Calculated properties

| Compound | Case | Method | Remark | Result |
|---|---|---|---|---|
| interstitial Ga atom in the vicinity of the a-Al2O3/a-InGaZn4O7 interface | 0.2 Å into amorphous Al2O3 from interface 1, bonded to 4 O at charge +3 and to 3 O + 2 Zn at charge +1 | HSE06 | one site in one model; shallow levels aren't counted; includes a wider rearrangement of the stack; the defect moves or rebonds away from this site; its depth differs with its charge | stable charge state across the a-InGaZn4O7 band gap 3 e |
| a-SiO2-coated a-InGaZnO4 | Ga atom (bonded to 3 O at 1.86 to 1.91 Å and 1 N at 1.87 Å; bonded to the added N; 2.6 Å into the amorphous InGaZnO4 from the interface) at an O vacancy with added N (charge -1; 1.3 Å into the amorphous InGaZnO4 from the interface) in a stack | HSE06 | one small model of the interface | net charge on Ga from ground-state IAO population analysis 0.97 e |
| indium zinc oxide (amorphous, 5 In per 1 Zn) | O atom (bonded to 4 In; 3.28 Å from the defect) at an O vacancy (charge +2; the missing O was bonded to 3 In and 1 Zn; nearest metals In at 2.2 Å, In at 2.3 Å, Zn at 2.7 Å, In at 2.7 Å and In at 3.4 Å) | r²SCAN | not checked against measurements; a learned potential made the glass; without the cell's charged background, about 0.2 eV higher per unit of positive charge; with the core hole its sign may differ | initial-state oxygen 1s core-electron binding energy minus its mean value in the film without defects 0.35 eV; initial-state O 1s core-level binding energy shift relative to the same atom in the defect-free structure -0.08 eV |
| bixbyite indium oxide | substitutional Co impurity at the In site, In site, CN = 6 (O), d_avg = 2.18 Å, M = 3 μB (q = +1), 4 μB (q = 0), metastable at q = +1 | DD-r2SCAN | such values missed their lab check | vertical emission energy for recombination of a conduction band electron with the defect in charge state +1 1.73 eV; vertical optical transition energy for electron ionization at q = 0 3.43 eV |